Relaxed structures from a DFT study of these cases:
- triangular 6-atom Cu islands on the (111) surface of Cu (Fm-3m); unreconstructed, one layer high on the crystal's own sites, 6×6 cell, one bounded by A steps (square microfacets) and one by B steps (triangular microfacets)
- a triangular 6-atom Cu island on the (111) surface of Cu (Fm-3m); unreconstructed, one layer high on the crystal's own sites, 6×6 cell

They can include metastable forms, forms that only their symmetry keeps from distorting, and reference structures, such as a clean host or a free molecule. Many lattices were held, and may come from another functional.

A slab (4 Cu atoms), relaxed in PBEsol with the first 2 atoms held:
4
Lattice="2.524 0 0 1.262 2.1859 0 0 0 20.2" pbc="T T F"
Cu 0 0 5.509
Cu 1.262 0.729 7.57
Cu 2.524 1.457 9.603
Cu 0 0 11.634

A slab (150 Cu atoms), relaxed in PBEsol with the first 72 atoms held:
150
Lattice="15.1441 0 0 7.5721 13.1152 0 0 0 20.2" pbc="T T F"
Cu 0 0 5.509
Cu 2.524 0 5.509
Cu 5.048 0 5.509
Cu 7.572 0 5.509
Cu 10.096 0 5.509
Cu 12.62 0 5.509
Cu 1.262 2.186 5.509
Cu 3.786 2.186 5.509
Cu 6.31 2.186 5.509
Cu 8.834 2.186 5.509
Cu 11.358 2.186 5.509
Cu 13.882 2.186 5.509
Cu 2.524 4.372 5.509
Cu 5.048 4.372 5.509
Cu 7.572 4.372 5.509
Cu 10.096 4.372 5.509
Cu 12.62 4.372 5.509
Cu 15.144 4.372 5.509
Cu 3.786 6.558 5.509
Cu 6.31 6.558 5.509
Cu 8.834 6.558 5.509
Cu 11.358 6.558 5.509
Cu 13.882 6.558 5.509
Cu 16.406 6.558 5.509
Cu 5.048 8.743 5.509
Cu 7.572 8.743 5.509
Cu 10.096 8.743 5.509
Cu 12.62 8.743 5.509
Cu 15.144 8.743 5.509
Cu 17.668 8.743 5.509
Cu 6.31 10.929 5.509
Cu 8.834 10.929 5.509
Cu 11.358 10.929 5.509
Cu 13.882 10.929 5.509
Cu 16.406 10.929 5.509
Cu 18.93 10.929 5.509
Cu 1.262 0.729 7.57
Cu 3.786 0.729 7.57
Cu 6.31 0.729 7.57
Cu 8.834 0.729 7.57
Cu 11.358 0.729 7.57
Cu 13.882 0.729 7.57
Cu 2.524 2.914 7.57
Cu 5.048 2.914 7.57
Cu 7.572 2.914 7.57
Cu 10.096 2.914 7.57
Cu 12.62 2.914 7.57
Cu 15.144 2.914 7.57
Cu 3.786 5.1 7.57
Cu 6.31 5.1 7.57
Cu 8.834 5.1 7.57
Cu 11.358 5.1 7.57
Cu 13.882 5.1 7.57
Cu 16.406 5.1 7.57
Cu 5.048 7.286 7.57
Cu 7.572 7.286 7.57
Cu 10.096 7.286 7.57
Cu 12.62 7.286 7.57
Cu 15.144 7.286 7.57
Cu 17.668 7.286 7.57
Cu 6.31 9.472 7.57
Cu 8.834 9.472 7.57
Cu 11.358 9.472 7.57
Cu 13.882 9.472 7.57
Cu 16.406 9.472 7.57
Cu 18.93 9.472 7.57
Cu 7.572 11.658 7.57
Cu 10.096 11.658 7.57
Cu 12.62 11.658 7.57
Cu 15.144 11.658 7.57
Cu 17.668 11.658 7.57
Cu 20.192 11.658 7.57
Cu 2.515 1.452 9.611
Cu 5.043 1.458 9.608
Cu 7.577 1.458 9.608
Cu 10.105 1.452 9.611
Cu 12.623 1.464 9.599
Cu 15.141 1.464 9.599
Cu 3.784 3.638 9.608
Cu 6.31 3.643 9.602
Cu 8.836 3.638 9.608
Cu 11.36 3.639 9.606
Cu 13.882 3.642 9.607
Cu 16.405 3.639 9.606
Cu 5.051 5.833 9.608
Cu 7.569 5.833 9.608
Cu 10.096 5.829 9.6
Cu 12.62 5.83 9.599
Cu 15.144 5.83 9.599
Cu 17.668 5.829 9.6
Cu 6.31 8.025 9.611
Cu 8.831 8.018 9.606
Cu 11.359 8.015 9.599
Cu 13.882 8.015 9.6
Cu 16.405 8.015 9.599
Cu 18.933 8.018 9.606
Cu 7.58 10.2 9.599
Cu 10.095 10.201 9.607
Cu 12.621 10.2 9.599
Cu 15.144 10.2 9.599
Cu 17.669 10.201 9.607
Cu 20.185 10.2 9.599
Cu 8.839 12.381 9.599
Cu 11.354 12.387 9.606
Cu 13.882 12.387 9.6
Cu 16.41 12.387 9.606
Cu 18.925 12.381 9.599
Cu 21.454 12.387 9.602
Cu 0.022 0.013 11.593
Cu 5.058 -0.001 11.635
Cu 7.563 -0.001 11.635
Cu 12.598 0.013 11.593
Cu 6.31 2.188 11.633
Cu 2.528 4.38 11.635
Cu 5.05 4.371 11.633
Cu 7.57 4.371 11.633
Cu 10.092 4.38 11.635
Cu 12.618 4.391 11.632
Cu 15.146 4.391 11.632
Cu 3.781 6.55 11.635
Cu 8.839 6.55 11.635
Cu 11.361 6.559 11.633
Cu 13.882 6.563 11.633
Cu 16.404 6.559 11.633
Cu 10.112 8.732 11.632
Cu 12.625 8.741 11.633
Cu 15.14 8.741 11.633
Cu 17.652 8.732 11.632
Cu 6.31 10.904 11.593
Cu 11.376 10.922 11.632
Cu 13.882 10.926 11.633
Cu 16.388 10.922 11.632
Cu 3.784 2.185 11.66
Cu 8.836 2.185 11.66
Cu 11.347 2.22 11.665
Cu 13.882 2.229 11.673
Cu 16.417 2.22 11.665
Cu 6.31 6.559 11.66
Cu 7.596 8.717 11.665
Cu 20.168 8.717 11.665
Cu 8.871 10.908 11.673
Cu 18.893 10.908 11.673
Cu 10.131 13.108 11.665
Cu 17.633 13.108 11.665
Cu 1.185 0.684 13.543
Cu 11.435 0.684 13.543
Cu 6.31 9.561 13.543
Cu 13.882 0.683 13.596
Cu 7.533 11.681 13.596
Cu 20.232 11.681 13.596

A slab (150 Cu atoms), relaxed in PBEsol with the first 72 atoms held:
150
Lattice="15.1441 0 0 7.5721 13.1152 0 0 0 20.2" pbc="T T F"
Cu 0 0 5.509
Cu 2.524 0 5.509
Cu 5.048 0 5.509
Cu 7.572 0 5.509
Cu 10.096 0 5.509
Cu 12.62 0 5.509
Cu 1.262 2.186 5.509
Cu 3.786 2.186 5.509
Cu 6.31 2.186 5.509
Cu 8.834 2.186 5.509
Cu 11.358 2.186 5.509
Cu 13.882 2.186 5.509
Cu 2.524 4.372 5.509
Cu 5.048 4.372 5.509
Cu 7.572 4.372 5.509
Cu 10.096 4.372 5.509
Cu 12.62 4.372 5.509
Cu 15.144 4.372 5.509
Cu 3.786 6.558 5.509
Cu 6.31 6.558 5.509
Cu 8.834 6.558 5.509
Cu 11.358 6.558 5.509
Cu 13.882 6.558 5.509
Cu 16.406 6.558 5.509
Cu 5.048 8.743 5.509
Cu 7.572 8.743 5.509
Cu 10.096 8.743 5.509
Cu 12.62 8.743 5.509
Cu 15.144 8.743 5.509
Cu 17.668 8.743 5.509
Cu 6.31 10.929 5.509
Cu 8.834 10.929 5.509
Cu 11.358 10.929 5.509
Cu 13.882 10.929 5.509
Cu 16.406 10.929 5.509
Cu 18.93 10.929 5.509
Cu 1.262 0.729 7.57
Cu 3.786 0.729 7.57
Cu 6.31 0.729 7.57
Cu 8.834 0.729 7.57
Cu 11.358 0.729 7.57
Cu 13.882 0.729 7.57
Cu 2.524 2.914 7.57
Cu 5.048 2.914 7.57
Cu 7.572 2.914 7.57
Cu 10.096 2.914 7.57
Cu 12.62 2.914 7.57
Cu 15.144 2.914 7.57
Cu 3.786 5.1 7.57
Cu 6.31 5.1 7.57
Cu 8.834 5.1 7.57
Cu 11.358 5.1 7.57
Cu 13.882 5.1 7.57
Cu 16.406 5.1 7.57
Cu 5.048 7.286 7.57
Cu 7.572 7.286 7.57
Cu 10.096 7.286 7.57
Cu 12.62 7.286 7.57
Cu 15.144 7.286 7.57
Cu 17.668 7.286 7.57
Cu 6.31 9.472 7.57
Cu 8.834 9.472 7.57
Cu 11.358 9.472 7.57
Cu 13.882 9.472 7.57
Cu 16.406 9.472 7.57
Cu 18.93 9.472 7.57
Cu 7.572 11.658 7.57
Cu 10.096 11.658 7.57
Cu 12.62 11.658 7.57
Cu 15.144 11.658 7.57
Cu 17.668 11.658 7.57
Cu 20.192 11.658 7.57
Cu 2.517 1.453 9.596
Cu 5.055 1.453 9.596
Cu 7.574 1.452 9.601
Cu 10.093 1.457 9.605
Cu 12.623 1.457 9.605
Cu 15.143 1.452 9.601
Cu 6.308 3.642 9.605
Cu 8.83 3.638 9.612
Cu 11.358 3.643 9.602
Cu 13.886 3.638 9.612
Cu 16.408 3.642 9.605
Cu 3.786 3.651 9.596
Cu 5.044 5.833 9.601
Cu 7.566 5.828 9.612
Cu 10.095 5.828 9.605
Cu 12.621 5.828 9.605
Cu 15.15 5.828 9.612
Cu 17.672 5.833 9.601
Cu 6.308 8.012 9.605
Cu 8.834 8.015 9.602
Cu 11.358 8.016 9.605
Cu 13.883 8.015 9.602
Cu 16.408 8.012 9.605
Cu 18.93 8.013 9.605
Cu 7.573 10.204 9.605
Cu 10.094 10.206 9.612
Cu 12.622 10.206 9.612
Cu 15.143 10.204 9.605
Cu 17.668 10.201 9.598
Cu 20.192 10.201 9.598
Cu 8.828 12.388 9.601
Cu 11.358 12.389 9.605
Cu 13.888 12.388 9.601
Cu 16.405 12.387 9.605
Cu 18.93 12.387 9.598
Cu 21.455 12.387 9.605
Cu 3.786 2.186 11.578
Cu 6.362 2.209 11.634
Cu 11.358 2.187 11.633
Cu 16.354 2.209 11.634
Cu 5.094 4.405 11.634
Cu 10.102 4.373 11.636
Cu 12.615 4.373 11.636
Cu 17.622 4.405 11.634
Cu 8.838 6.562 11.636
Cu 11.358 6.558 11.637
Cu 13.878 6.562 11.636
Cu 7.573 8.743 11.633
Cu 10.094 8.738 11.636
Cu 12.622 8.738 11.636
Cu 15.143 8.743 11.633
Cu 17.668 8.752 11.634
Cu 20.192 8.752 11.634
Cu 16.414 10.925 11.634
Cu 18.93 10.929 11.631
Cu 21.447 10.925 11.634
Cu 10.091 13.059 11.634
Cu 12.626 13.059 11.634
Cu 17.676 13.111 11.634
Cu 20.185 13.111 11.634
Cu 8.849 2.18 11.659
Cu 13.867 2.18 11.659
Cu 7.593 4.384 11.655
Cu 15.123 4.384 11.655
Cu 6.313 6.574 11.659
Cu 16.404 6.574 11.659
Cu 18.93 6.586 11.662
Cu 8.821 10.919 11.659
Cu 11.358 10.905 11.655
Cu 13.895 10.919 11.659
Cu 15.169 13.101 11.662
Cu 22.692 13.101 11.662
Cu 1.338 0.773 13.534
Cu 6.234 0.773 13.534
Cu 3.786 5.013 13.534
Cu 3.786 0.768 13.588
Cu 2.558 2.895 13.588
Cu 5.014 2.895 13.588
